Simulation summary

| Formula | Space group | Method | Average distance from the In site to its 4 nearest neighbors [Å] |
|---|---|---|---|
| ordered InP0.125As0.875 | Pm | PBE | 2.668 |
| AgInSSe | Cc | PBEsol | 2.544 |
| In2Ga2AsPSb2 | Pm | PBE | 2.734 |
| BGa2InN4 | Pm | PBEsol | 2.092 |
| In4O4SeTe | C2/m | PBE | 2.231 |